DFT results

r2SCAN+U run on V3Ba5O13 (P-3) finished: cell volume per atom = 17.5 Å3/atom
r2SCAN meta-GGA run on ThY3Ge3 (R3c) finished: net magnetization = 0.00 μ_B/atom
r2SCAN meta-GGA run on Zr3Sc8Na3S16 (P6_3/mmc) finished: cell volume per atom = 20.0 Å3/atom
DD-r2SCANH with spin-orbit coupling run on Ba2LiKGe4Te (P-42m) finished: calculated band gap = 1.54 eV
r2SCAN meta-GGA run on NiHfGe (Pnma) finished: shear modulus = 95 GPa, Young's modulus of elasticity = 240 GPa
r2SCAN+rVV10 run on ScGdRb2O4 (Pbcn) finished: calculated band gap = 3.90 eV
r2SCAN+rVV10 run on AgCuBa2As2 (Pmma) finished: formation energy = -0.92 eV/atom
r2SCAN meta-GGA run on Pd20Mg3Si6(111) surface (F-43m) (remark: on the MgPd6 side of (111), next to Pd) finished: H2 dissociation barrier relative to the adsorbed molecule at the r2SCAN level = 0.19 eV, H2 dissociated-state energy with the fragments next to each other (r2SCAN meta-GGA) = -0.79 eV, r2SCAN transition-state energy for H2 dissociation = -0.18 eV
r2SCAN meta-GGA run on W3Sc2C5 (R-3m) finished: net magnetization = 0.00 μ_B/atom
r2SCAN meta-GGA run on La16NaKGe8Te9 (P3m1) finished: net magnetization = 0.00 μ_B/atom
RPBE run on Ga2ZnHf(111) surface (P4/mmm), slab: large finished: Ead of H using RPBE = -0.23 eV
r2SCAN meta-GGA run on Ti4Ba4Ge5O22(20-1) surface (C2/m) finished: E_surf = 0.90 J/m2
r2SCAN meta-GGA run on Hf4Ta2TlB8Bi (C2/c) finished: formation energy = -0.79 eV/atom
r2SCAN+rVV10 run on ScLuSb2(10-14) surface (R-3m) finished: work function = 4.26 eV
DFT (PBEsol) run on PdNb2Ta4Te (Cmcm) finished: formation energy = -0.13 eV/atom
r2SCAN+rVV10 run on BiLiSe2 (R-3m) finished: net magnetization = 0.00 μ_B/atom
r2SCAN meta-GGA run on Ni16GaSi31 (R3m) finished: mass per unit volume = 4.99 g/cm3, energy above the lowest-energy combination of other phases = 63 meV per atom, cohesive energy of the solid = 4.92 eV/atom, N(EF) = 0.25 per eV per atom
HSE06 hybrid DFT run on Nb2Sn2O7 (Pbcn) finished: calculated Eg^dir = 2.87 eV, mass per unit volume = 5.26 g/cm3
r2SCAN meta-GGA run on Ti2ZrSc4N8 (Immm) finished: calculated band gap = 0.00 eV
r2SCAN meta-GGA run on Al2Au3Cu(102) surface (Pmc2_1) finished: r2SCAN-calculated hydrogen adsorption energy ΔE_H = -0.03 eV, adsorption energy of CO calculated with the r²SCAN functional = -0.73 eV, r2SCAN adsorption energy of H relative to that of CO = 0.70 eV
r2SCAN meta-GGA run on AcKO (P4/nmm) finished: formation energy = -1.96 eV/atom
r2SCAN meta-GGA run on CaAu (Pnma) finished: formation energy = -0.85 eV/atom
HSE06+D3 run on LuW2SiS7 (P312) finished: calculated band gap = 1.30 eV
r2SCAN meta-GGA run on Ta4Ba3O12 (I4/mmm) finished: mass per unit volume = 8.34 g/cm3, energy above the lowest-energy combination of other phases = 23 meV per atom, cohesive energy of the solid = 7.00 eV/atom, N(EF) = 0.18 per eV per atom